First-principles data

B for Si in plane 1 (site 2, with 1 Hf and 3 Si as neighbours) at a contact of amorphous Hf0.50Si0.50 on Si, sample 4; r²SCAN; excess volume introduced by the dopant -4.47 Å^3; energy remaining after the dopant is removed 0.0018 eV; unrecovered volume change after removing the dopant (magnitude) 0.37 Å^3
P for Ge in plane 4 (site 4, with 1 Ge and 3 Si as neighbours) at a contact of amorphous Ti0.33(Si,Ge)0.67 on Si0.5Ge0.5, sample 2; r²SCAN; excess volume introduced by the dopant -1.68 Å^3; energy remaining after the dopant is removed 0.00012 eV; unrecovered volume change after removing the dopant (magnitude) 0.024 Å^3
P-on-Si defect in atomic layer 3 (site 1, next to 4 Si atoms) of the Si/amorphous Pt0.50Si0.50 junction, sample 3; r²SCAN; excess volume introduced by the dopant -1.63 Å^3; energy remaining after the dopant is removed 0.00042 eV; unrecovered volume change after removing the dopant (magnitude) 0.010 Å^3
substitutional B on Si site 1, coordinated by 2 Ti and 4 Si, on the film side of the interface between Si and amorphous Ti0.50Si0.50 (wide sample 4); r²SCAN; excess volume introduced by the dopant -8.62 Å^3; energy remaining after the dopant is removed 0.0011 eV; unrecovered volume change after removing the dopant (magnitude) 0.094 Å^3
C-for-Si substitution in layer 4 of a-Ti0.62(Si,Ge)0.38/Si0.5Ge0.5 interface sample 1 (site 2, NN: 2 Ge + 2 Si); r²SCAN; excess volume introduced by the dopant -14.6 Å^3; energy remaining after the dopant is removed 0.00051 eV; unrecovered volume change after removing the dopant (magnitude) 0.086 Å^3
Se-on-Si defect in atomic layer 2 (site 2, next to 4 Si atoms) of the Si/amorphous Ni0.50Si0.50 junction, sample 4; r²SCAN; excess volume introduced by the dopant 6.43 Å^3; energy remaining after the dopant is removed -0.00015 eV; unrecovered volume change after removing the dopant (magnitude) 0.15 Å^3
Sb-for-Si substitution in layer 1 of a-Ti0.50(Si,Ge)0.50/Si0.5Ge0.5 interface sample 11 (site 2, NN: 2 Ge + 2 Si); r²SCAN; excess volume introduced by the dopant 10.2 Å^3; energy remaining after the dopant is removed 0.00051 eV; unrecovered volume change after removing the dopant (magnitude) 0.027 Å^3
Si0.5Ge0.5 contacted by amorphous Ti0.50(Si,Ge)0.50 (wide sample 1) with the Si atom at site 1 of plane 1 (first neighbours: 2 Ge, 2 Si) replaced by S; r²SCAN; excess volume introduced by the dopant -0.0421 Å^3; energy remaining after the dopant is removed 0.0013 eV; unrecovered volume change after removing the dopant (magnitude) 0.071 Å^3